First-principles data

La2Ni2Ga [C2/c], (010) surface, 11.0 Å film | MACE-MPA-0 (machine-learned potential) | E<sub>surf</sub> 0.96 J/m^2
Pd<sub>6</sub>NiAg<sub>2</sub>Sn<sub>3</sub> [C2/m] | DFT (PBEsol) | enthalpy of formation -0.38 eV/atom
orthorhombic Li₂RuSnO₆ [No. 34], (100) slab, 9.8 Å thick layer | hybrid DFT (HSE06) | maximum spin magnetic moment on a single atom 1.841 μB
NaLiFe<sub>2</sub>P<sub>2</sub> [P4mm], point defect Se<sub>P</sub> (site 2 of 2), site fraction 1/8 | r2SCAN+SOC (remark: doubtful) | D(E) averaged from about 0.4 eV below to about 0.4 eV above E<sub>F</sub> 0.429 states/eV per atom
gamma-TeO2 [P212121], (100) surface, 8.6 Å film | HISS | ionization energy 7.89 eV
CaB2C2 [I4/mcm], (100) surface, 8.0 Å film | HSE12 | ionization energy 5.57 eV
Ag<sub>2</sub>Cu<sub>7</sub> [P-31m] | DFT (r2SCAN) | cell length a 4.581 Å | unit-cell edge length c 6.365 Å | calculated density 9.481 g cm⁻³ | average nearest-neighbor distance 2.540 Å | minimum nearest-neighbour distance 2.487 Å
In<sub>3</sub>Se<sub>2</sub>S<sub>2</sub> [C2/m], (110) surface, d<sub>slab</sub> = 3.7 Å | DFT (PBEsol) | E<sub>surf</sub> 0.41 J/m^2
Si<sub>11</sub>C<sub>3</sub> [Cm], neutral point defect H<sub>i</sub>, simulation box of 42 atoms | GFN1-xTB (tight binding) | D(E) averaged from about 0.4 eV below to about 0.4 eV above E<sub>F</sub> 0.128 states/eV per atom
Mn<sub>4</sub>Co<sub>3</sub>Ni [P4/mmm], (110) surface, d<sub>slab</sub> = 10.0 Å | hybrid DFT (HSE06) | net magnetization 2.59 μB/atom
Mg<sub>2</sub>Cd<sub>2</sub>Se<sub>3</sub>Te [Cm], neutral point defect Vac<sub>Cd</sub> (next to 2 Se and 2 Te), 32-atom supercell, referenced to the pure elements | hybrid DFT (HSE06) | ΔE<sub>f</sub> 3.00 eV
HfPtNiZn [F-43m] | DFT (r2SCAN) | D(E) averaged from about 0.4 eV below to about 0.4 eV above E<sub>F</sub> 0.556 states/eV per atom
KCdN3O6 [R3], Sr substituting for K, 1 in 4 | DD-RSH-CAM | theoretical largest gap near E<sub>F</sub> 4.442 eV | theoretical energy of the lowest unoccupied state relative to the highest occupied state 1.514 eV | net μ<sub>spin</sub> per cell 1 μB | maximum spin magnetic moment on a single atom 0.135 μB
Hf4S4SeTe3 [P3m1], Br substituting for S (site 2 of 4), 1 in 12 | DFT (r2SCAN) | D(E) averaged from about 0.4 eV below to about 0.4 eV above E<sub>F</sub> 0.300 states/eV per atom
La3Pd4Ge4 [C2/m], Si substituting for Ge (5-fold site), 1 in 12 | DFT (r2SCAN) | substitution energy -0.21 eV
Au<sub>4</sub>Ag [I4/mmm], neutral point defect Ag<sub>Au</sub> (next to 4 Ag and 8 Au), silver-rich, 25 atoms/cell | DFT (r2SCAN) | ΔE<sub>f</sub> -0.12 eV